Simulation summary

formula, space group, case, functional, remark, result
PdNiF2, "R-3m, no. 166", "(11-20) surface plane, 5.7 Å film", DFT-PBEsol, -, average nearest-neighbor distance 2.065 angstrom; film thickness (nucleus to nucleus) 4.494 angstrom; shortest interatomic distance d_min 1.880 angstrom
HfTiS2Se2, "C2/m, no. 12", "nanosheet, 1 layer", r²SCAN+D3(BJ), -, cleaving energy 0.37 J m⁻²
Ta2VFe3, "P6_3/mmc, no. 194", -, DFT-PBEsol, -, B0 229 GPa
GaAl5P3As3, "Pm, no. 6", "neutral gallium-on-arsenic antisite (site 3 of 3), 24-atom cell, from the pure elements", PET-OMat-S+D3(BJ) (machine-learned potential), -, E_form 2.96 eV
Sr2Pt3ZnGe4, "C222, no. 21", "substitutional silicon impurity at the germanium site (site 3 of 3), 1 in 12", DFT-PBEsol, -, DOS near EF (about ±0.4 eV) 0.419 states/eV per atom
Ca2AuCuP2, "P-6m2, no. 187", "substitutional manganese impurity at the gold site, 1 in 4", DFT-PBEsol, -, unit-cell edge length a 4.089 angstrom; unit-cell edge length c 7.828 angstrom; mean dopant-site bond length (CN = 3) 2.217 angstrom; relative change in mean atomic volume -1.492 %
W3MoSi8, P4/mmm, "Fe substituting for Mo, 1 in 4", DFT (r2SCAN), -, DOS near EF (about ±0.4 eV) 0.107 states/eV per atom; spin polarization ratio near the Fermi energy 16.41 %; net μ_spin per cell 1.824 Bohr magnetons; highest spin moment of any atom 1.860 Bohr magnetons
Li2O, "P4_2/mnm, no. 136", "substitutional phosphorus impurity at the oxygen site, 1 in 8", WC, "doubtful: the moment doesn't fit the electron count, so bands are partly filled on this k-mesh", net μ_spin per cell 0.686 Bohr magnetons; highest spin moment of any atom 0.364 Bohr magnetons
YPt2Ge, "P6_3/mmc, no. 194", "substitutional aluminum impurity at the platinum site, 1 in 16", DFT (r2SCAN), -, unit-cell edge length a 4.375 angstrom; unit-cell edge length c 9.065 angstrom; mean dopant-site bond length (CN = 11) 2.867 angstrom; relative change in mean atomic volume 0.905 %
La2Zn4GaAl3, "C222, no. 21", "substitutional hafnium impurity at the lanthanum site, 1 in 6", r²SCAN+SOC, doubtful: it includes the strain energy of another functional's geometry, substitution energy 2.33 eV
CoCuAl, "P2_1/m, no. 11", "(100) surface plane, 7.7 Å film", PBEsol+DMFT, -, calculated band gap Eg 0.00 eV
Ba2Ag3GaAl4, "P-4m2, no. 115", "substitutional copper impurity at the silver site (5-fold site), 16.7% Cu", rev-vdW-DF2, doubtful: this method may have relaxed the cell to another structure than the given one, DOS near EF (about ±0.4 eV) 0.572 states/eV per atom
Ga2AlPAs2, P3m1, "neutral Ga vacancy (site 1 of 4), 48-atom cell", DFT-PBEsol, doubtful, net μ_spin per cell 0.979 Bohr magnetons
CdHg3Zn2Te6, "Pm, no. 6", -, DFT (r2SCAN), -, unit-cell edge length a 7.867 angstrom; cell length b 4.528 angstrom; unit-cell edge length c 11.11 angstrom
LiNi2Si, "Fm-3m, no. 225", "(110) surface plane, 5.8 Å film", hybrid DFT (HSE06), doubtful: it includes the strain energy of another functional's geometry, surface energy per unit area 1.35 J m⁻²
Cu2As2ClF9, "P1, no. 1", middle pair, r²SCAN+rVV10, not the ground state; doubtful: the reference from which the result counts may be unsound, pair binding energy (negative = bound) -0.282 eV
WMoGe2Si2, "P4/mmm, no. 123", "(110) surface plane, 6.9 Å film", DFT-PBEsol, -, DOS near EF (about ±0.2 eV) 0.737 states/eV per atom
Y8C3N, R-3m, -, optB86b-vdW, -, DOS near EF (about ±0.4 eV) 0.809 states/eV per atom
Hg5SeTe4, Cm, "(010) surface, 9.1 Å film", DFT (r2SCAN), "doubtful: the cells may differ in a second way, such as a distortion that only some of them made, so their differences needn't come from the stated change", valence band maximum below the vacuum level 5.19 eV
SnZrO3, "R-3, no. 148", "nanosheet, 2 layers", DFT (r2SCAN), -, reciprocal of the direction-averaged inverse hole effective mass 0.753 m0
TaIrCoAl, P4mm, "Ti substituting for Ta, 1 in 8", r²SCAN+SOC, doubtful: it includes the strain energy of another functional's geometry, substitution energy -0.30 eV
NaAg3S2, "Fd-3m, no. 227", "substitutional copper impurity at the silver site, 1 in 12", hybrid DFT (HSE06), -, unit-cell edge length a 12.47 angstrom; mean dopant-site bond length (CN = 2) 2.194 angstrom; relative change in mean atomic volume -1.059 %
WTi3C4, "I4/mmm, no. 139", -, hybrid DFT (HSE06), doubtful: it includes the strain energy of another functional's geometry, formation energy per atom -0.82 eV atom⁻¹
Pd6Sn2P, "P31m, no. 157", "substitutional aluminum impurity at the tin site, 1 in 12", DFT-PBEsol, -, DOS near EF (about ±0.4 eV) 0.243 states/eV per atom